Computed values

Formula  Space group  Case  Theory  Remark  Result
reaction Ni(iPr-dad)2* → Ni(iPr-dad)* + iPr-dad* on Al-terminated NiAl(100)  -  iPr-dad: 1,4-diisopropyl-1,4-diazabutadiene  harmonic transition-state theory on RPBE//rev-vdW-DF2  the path may rise further; only an estimate, as no saddle converged  log10(kf/s⁻¹) at 200 °C 10.9; log10(kf/s⁻¹) at 300 °C 11.2; log10(kf/s⁻¹) at 400 °C 11.4; log10 of the site-normalized backward rate constant in s⁻¹ at unit coverages, 300 °C -28.3; reactive sticking coefficient at 300 °C (log10) -9.2
gas-phase reaction Al(CH₃O)(CH₃)Cl + CH₃OH → Al(CH₃O)₂Cl + CH₄  -  -  PW6B95-D3(BJ)//ωB97X-D3(BJ)  -  enthalpy of reaction at 298 K -123.1 kJ mol⁻¹
HCOO(a) → HCO(a) + O(a) on the Ir(100) facet  -  -  rev-vdW-DF2  not checked against measurements  ΔE_rxn (species adsorbed separately) 0.08 eV
CH₂C* → CHC* + H* on C-precovered, Al-terminated Al₃Ti(110) (10.7 C/nm²)  -  lateral cell area: 1.4 nm²  r²SCAN+rVV10//rev-vdW-DF2  the same calculation in rev-vdW-DF2 missed its lab check on clean surfaces' barriers; the surface itself rearranges; the layer rearranges into a lower form than its reference; the layer has a lower arrangement that the search missed; counts from the reactant's rearranged layer; may include a further rebuilding of the surface  reaction barrier measured from the adsorbed reactant 0.68 eV
MoF₂(ads) on the mixed Mo–Si termination of tetragonal MoSi₂(110)  -  -  rev-vdW-DF2  -  minimum adsorbate–surface Mo–Si distance 2.34 Å; shortest adsorbate-surface Mo-Mo bond length 2.87 Å; minimum adsorbate–surface F–Mo distance 2.25 Å; intra-adsorbate Mo–F bond length 1.99 Å
beta-Ga₂O₃  C2/m  pair made of a Zn substitutional on Ga and a N substitutional on O (Zn_Ga–N_O), charge +2, spin 1, on the Ga site with 4 O at a mean 1.84 Å and the O site with 3 Ga at a mean 1.91 Å, about C1 symmetry, nucleus: Ga with 4 O at 1.78 to 2.05 Å, 2.77 Å from the atom with the most spin  HSE06  the ground state is unsure; the isotropic part lacks core polarization  ⁶⁹Ga A-tensor eigenvalue of least magnitude 28.1 MHz; intermediate-magnitude principal value of the ⁶⁹Ga hyperfine tensor 28.2 MHz; ⁶⁹Ga principal hyperfine coupling constant (largest in magnitude) 44.9 MHz
hydroxylated bixbyite Y2O3(111), with 3.1 bridging OH per nm²  -  etch step *Y + *OH + HF(g) + NH3(g) → *Y-F + H2O(g) + NH3(g) (HF turning OH into H2O, with NH3 as the proton's relay), 1.94 nm² cell  RPBE//r²SCAN+rVV10  not checked against measurements  ΔE_rxn (separated reactants → separated products) -0.69 eV
amorphous Ga-Zn oxide (Ga:Zn = 2:1)  -  13 non-hydroxyl O atoms (those within 4 Å of the defect) at interstitial H (charge -1; as a hydroxyl; nearest metals Ga at 2.4 Å, Ga at 2.4 Å, Ga at 2.6 Å, Ga at 2.9 Å and Ga at 3.0 Å)  r2SCAN  not checked against measurements; a learned potential made the glass; metals trap two of the electrons; includes a lasting rearrangement of the glass; without the cell's charged background, about 0.2 eV higher per unit of positive charge  mean initial-state ΔEB(O 1s) relative to the same atoms with no defect -0.23 eV
ferroelectric orthorhombic HfO₂  -  Sc substitutional on Hf (Sc_Hf), charge +1, spin 1, about C1 symmetry, nucleus: O with 3 Hf at 2.02 to 2.22 Å, 2.57 Å from the atom with the most spin  PBEsol on HSE06 geometries  a lower, rearranged state exists; the electron may be partly the host's own  isotropic ¹⁷O hyperfine constant A_iso -4.58 MHz; anisotropic part b of the ¹⁷O hyperfine interaction (A∥ = a_iso + 2b) -9.27 MHz; oxygen-17 quadrupole coupling constant (QCC) 1.85 MHz; Voronoi spin population of the atom 0.120 electrons
V_O–N complex near the o-Hf₀.₅Zr₀.₅O₂(100)/a-Al₂O₃ interface  -  0.0 Å deep in a-Al₂O₃, measured from interface 1  HSE06  one site in one model; this method missed its lab check  one third of the trace of the 14N hyperfine tensor A, atom with the most spin, charge state 0 23.9 MHz
4H-SiC  P6₃mc  pair made of a F interstitial defect and a vanadium substitutional on Si, 4H polytype, charge +1, spin 1/2, on the quasi-cubic site of Si, about C1 symmetry, nucleus: F with 1 C at 1.44 Å and 1 V at 1.85 Å, part of the defect, 1.85 Å from the atom with the most spin  r²SCAN on HSE06 geometries  -  Voronoi spin population of the atom 0.018 electrons
α-Al2O3  R-3c  C on O's site next to La on Al's site, charge +1, spin 1/2, about C1 symmetry, nucleus: O with 4 Al at 1.83 to 1.97 Å, 2.6 Å from the atom with the most spin  DD-PBE0 on HSE06 geometries  this charge is never the stable one  isotropic ¹⁷O hyperfine constant A_iso -25.1 MHz; anisotropic part b of the ¹⁷O hyperfine interaction (A∥ = a_iso + 2b) -6.94 MHz; oxygen-17 quadrupole coupling constant (QCC) 2.53 MHz; Voronoi spin population of the atom 0.042 electrons